Crystal	System	Functional	Remark	Result
gas-phase reaction Al(N(CH3)2)2Br → Al(N(CH3)2)2 + Br	-	rev-vdW-DF2//PBE0-D3(BJ)	not checked against measurements	ΔH_r(T = 298 K) 417.4 kJ/mol
gas-phase reaction Co(CO)4 → Co(CO)3 + CO	-	ωB97M(2)//PBE0-D3(BJ)	the same calculation in ωB97M-V missed its lab check; far from the other functionals	ΔH_r(T = 298 K) 194.0 kJ/mol
gas-phase reaction Rh(acac)3 + NH3 → Rh(NH2)(acac)2 + Hacac	acac: acetylacetonato	PBE0-D3(BJ)	not checked against measurements	298 K reaction enthalpy 139.0 kJ/mol; reaction entropy at 298 K and 1 bar 75 J/(mol K)
gas-phase ligand exchange Rh(acac)3 + AlH3 → RhH(acac)2 + AlH2(acac)	acac: acetylacetonate	r²SCAN-D4//ωB97X-D3(BJ)	not checked against measurements	ΔH_r(T = 298 K) -182.4 kJ/mol
the gas-phase reaction Al(CH3CH(CH2)CH3)2(Me-amd) → Al(CH3NC(CH2)NCH3)(CH3CH(CH2)CH3) + CH3CH(CH3)CH3	Me-amd: N,N'-dimethylacetamidinate	r²SCAN+rVV10//PBE0-D3(BJ)	not checked against measurements	ΔH_r(T = 298 K) 132.6 kJ/mol
the gas-phase ligand exchange SiCl4 + Al(CH3)3 → SiCl3CH3 + Al(CH3)2Cl	-	ωB97M-V//ωB97X-D3(BJ)	not checked against measurements	ΔH_r(T = 298 K) -104.1 kJ/mol; molar Gibbs energy change on reaction at 100 °C and a pressure of 1 bar -109.6 kJ/mol; molar Gibbs energy change on reaction at 200 °C and a pressure of 1 bar -111.4 kJ/mol; molar Gibbs energy change on reaction at 300 °C and a pressure of 1 bar -113.1 kJ/mol; molar Gibbs energy change on reaction at 400 °C and a pressure of 1 bar -114.9 kJ/mol
the gas-phase ligand exchange SiH(CH3)3 + Al(CH3)3 → Si(CH3)4 + AlH(CH3)2	-	PW6B95-D3(BJ)//ωB97X-D3(BJ)	not checked against measurements	ΔH_r(T = 298 K) -0.9 kJ/mol
the gas-phase ligand exchange GaF3 + Al(CH3)3 → Ga(CH3)F2 + Al(CH3)2F	-	PBE0-D3(BJ)//ωB97X-D3(BJ)	not checked against measurements	ΔH_r(T = 298 K) -141.9 kJ/mol
the gas-phase reaction W(NtBu)2(OiPr)2 → W(NtBu)2H(OiPr) + Me2CO	-	ωB97M-V//PBE0-D3(BJ)	not checked against measurements	298 K reaction enthalpy 140.1 kJ/mol; Δ_rG (298 K, 1 bar) 81 kJ/mol; Δ_rG (500 K, 1 bar) 40 kJ/mol; Δ_rG (700 K, 1 bar) -2 kJ/mol
gas-phase reaction GeI4 + H2O → GeI3(OH) + HI	-	ωB97M-V//PBE0-D3(BJ)	not checked against measurements	298 K reaction enthalpy 44.7 kJ/mol; Δ_rG (298 K, 1 bar) 36 kJ/mol; Δ_rG (500 K, 1 bar) 30 kJ/mol; Δ_rG (700 K, 1 bar) 22 kJ/mol
gas-phase reaction MoO2Br2 + Si(OCH3)(OSiH3)3 → MoO2(CH3O)Br + SiBr(OSiH3)3	second reactant: a molecular model of a methoxy group; surface modeled: silica	PBE0-D3(BJ)//ωB97X-D3(BJ)	not checked against measurements	ΔH_r(T = 298 K) 30.9 kJ/mol
gas-phase reaction Ru(Me-amd)2(CO)2 → RuH(Me-amd)(CO)2 + CH3NC(CH3)NCH2	Me-amd: N,N'-dimethylacetamidinate	RPBE//PBE0-D3(BJ)	not checked against measurements	ΔH_r(T = 298 K) 120.4 kJ/mol